{"formula": "gaseous MoClBr4⁻", "case": "triplet, anion of: tetrabromochloromolybdenum", "xc": "ωB97X-D3(BJ)", "ZPE correction [eV]": 0.130, "smallest harmonic wavenumber [cm⁻¹]": 47, "highest harmonic frequency [cm⁻¹]": 412}
{"formula": "gaseous Ni(PF3)3⁻", "case": "doublet, anion of: tris(trifluorophosphine)nickel", "xc": "ωB97X-D3(BJ)", "ZPE correction [eV]": 0.831}
{"formula": "gaseous AgCl⁺", "case": "doublet, cation of: silver monochloride", "xc": "ωB97X-D3(BJ)", "ZPE correction [eV]": 0.012, "harmonic frequency ωe [cm⁻¹]": 187}
{"formula": "gaseous CoCl2(C2H4)⁻", "case": "triplet, anion of: dichloro(ethylene)cobalt", "xc": "ωB97X-D3(BJ)", "ZPE correction [eV]": 1.505}
{"formula": "gaseous Hf(OMe)3⁺", "case": "singlet, cation of: trimethoxohafnium", "xc": "ωB97X-D3(BJ)", "ZPE correction [eV]": 3.435}
{"formula": "gaseous GeH2F2", "case": "name: difluorogermane", "xc": "ωB97X-D3(BJ)", "ZPE correction [eV]": 0.566, "smallest harmonic wavenumber [cm⁻¹]": 241, "highest harmonic frequency [cm⁻¹]": 2257}
{"formula": "gaseous Sn(SiCl3)Cl3⁺", "case": "doublet, cation of: trichloro(trichlorosilyl)tin", "xc": "ωB97X-D3(BJ)", "ZPE correction [eV]": 0.276, "smallest harmonic wavenumber [cm⁻¹]": 22, "highest harmonic frequency [cm⁻¹]": 705}
{"formula": "gaseous ScCl3(OMe2)⁻", "case": "doublet, anion of: trichloro(dimethyl ether)scandium", "xc": "ωB97X-D3(BJ)", "ZPE correction [eV]": 2.317}
{"formula": "gaseous GaF3", "case": "name: gallium trifluoride", "xc": "ωB97X-D3(BJ)", "ZPE correction [eV]": 0.171}
{"formula": "gaseous HfCpBr3⁻", "case": "doublet, anion of: tribromo(cyclopentadienyl)hafnium", "xc": "ωB97X-D3(BJ)", "ZPE correction [eV]": 2.332}
{"formula": "gaseous Te(OH)2", "case": "name: dihydroxotellurium", "xc": "ωB97X-D3(BJ)", "ZPE correction [eV]": 0.754, "smallest harmonic wavenumber [cm⁻¹]": 222, "highest harmonic frequency [cm⁻¹]": 3867}
{"formula": "gaseous TaOBr2⁻", "case": "singlet, anion of: dibromooxotantalum", "xc": "ωB97X-D3(BJ)", "ZPE correction [eV]": 0.111}
{"formula": "gaseous BCpCl2⁺", "case": "doublet, cation of: dichloro(cyclopentadienyl)borane", "xc": "ωB97X-D3(BJ)", "ZPE correction [eV]": 2.457}
{"formula": "gaseous SiH(CF3)⁺", "case": "doublet, cation of: hydrido(trifluoromethyl)silicon", "xc": "ωB97X-D3(BJ)", "ZPE correction [eV]": 0.558, "smallest harmonic wavenumber [cm⁻¹]": 80, "highest harmonic frequency [cm⁻¹]": 2212}
{"formula": "gaseous GaCl3(PH3)⁻", "case": "doublet, in loosely held pieces, anion of: trichloro(phosphine)gallium", "xc": "ωB97X-D3(BJ)", "ZPE correction [eV]": 0.783, "smallest harmonic wavenumber [cm⁻¹]": 29, "highest harmonic frequency [cm⁻¹]": 2492}
{"formula": "gaseous Ni(CO)3(OH2)⁻", "case": "doublet, in loosely held pieces, anion of: aquatricarbonylnickel", "xc": "ωB97X-D3(BJ)", "ZPE correction [eV]": 1.263}
{"formula": "gaseous Mo(NtBu)2H⁺", "case": "singlet, cation of: bis(tert-butylimido)hydridomolybdenum", "xc": "ωB97X-D3(BJ)", "ZPE correction [eV]": 7.172}
{"formula": "gaseous In(SiCl3)Cl2⁺", "case": "doublet, cation of: dichloro(trichlorosilyl)indium", "xc": "ωB97X-D3(BJ)", "ZPE correction [eV]": 0.232, "smallest harmonic wavenumber [cm⁻¹]": 11, "highest harmonic frequency [cm⁻¹]": 704}
{"formula": "gaseous Au(PH3)", "case": "name: (phosphine)gold", "xc": "ωB97X-D3(BJ)", "ZPE correction [eV]": 0.714, "smallest harmonic wavenumber [cm⁻¹]": 252, "highest harmonic frequency [cm⁻¹]": 2498}
{"formula": "gaseous Ga(tBu)2⁻", "case": "singlet, anion of: bis(tert-butyl)gallium", "xc": "ωB97X-D3(BJ)", "ZPE correction [eV]": 6.511}
{"formula": "gaseous SnCl3(StBu)⁻", "case": "doublet, anion of: (tert-butanethiolato)trichlorotin", "xc": "ωB97X-D3(BJ)", "ZPE correction [eV]": 3.463}
{"formula": "gaseous dmbd⁺", "case": "doublet, cation of: 2,3-dimethyl-1,3-butadiene", "xc": "ωB97X-D3(BJ)", "ZPE correction [eV]": 3.836}
{"formula": "gaseous SiMe2(NC4H8)", "case": "name: dimethyl(pyrrolidino)silicon", "xc": "ωB97X-D3(BJ)", "ZPE correction [eV]": 5.296}
{"formula": "gaseous ICN", "case": "name: cyanogen iodide", "xc": "ωB97X-D3(BJ)", "ZPE correction [eV]": 0.219}
{"formula": "gaseous Zn(allyl)Me", "case": "name: (allyl)(methyl)zinc", "xc": "ωB97X-D3(BJ)", "ZPE correction [eV]": 2.863}
{"formula": "gaseous TaF5(NH3)", "case": "name: amminepentafluorotantalum", "xc": "ωB97X-D3(BJ)", "ZPE correction [eV]": 1.373}
{"formula": "gaseous ZrCl(OH)3⁺", "case": "doublet, cation of: chlorotrihydroxozirconium", "xc": "ωB97X-D3(BJ)", "remark": "a structure keeps a stray imaginary mode", "ZPE correction [eV]": 1.064, "highest harmonic frequency [cm⁻¹]": 3921}
{"formula": "gaseous FeI(CO)3", "case": "name: tricarbonyliodoiron", "xc": "ωB97X-D3(BJ)", "remark": "a ground state's spin is unsure", "ZPE correction [eV]": 0.709, "smallest harmonic wavenumber [cm⁻¹]": 37, "highest harmonic frequency [cm⁻¹]": 2229}
{"formula": "gaseous Al(CH2tBu)Cl2⁺", "case": "doublet, cation of: dichloro(neopentyl)aluminium", "xc": "ωB97X-D3(BJ)", "ZPE correction [eV]": 4.126}
{"formula": "gaseous AlMe(OH)⁺", "case": "singlet, cation of: hydroxo(methyl)aluminium", "xc": "ωB97X-D3(BJ)", "ZPE correction [eV]": 1.333, "smallest harmonic wavenumber [cm⁻¹]": 144, "highest harmonic frequency [cm⁻¹]": 4003}
{"formula": "gaseous GaMe(OMe)2⁺", "case": "doublet, rearranged, cation of: dimethoxo(methyl)gallium", "xc": "ωB97X-D3(BJ)", "ZPE correction [eV]": 3.226}
{"formula": "gaseous IrH2⁻", "case": "singlet, anion of: iridium dihydride", "xc": "ωB97X-D3(BJ)", "remark": "a ground state's spin is unsure", "ZPE correction [eV]": 0.323}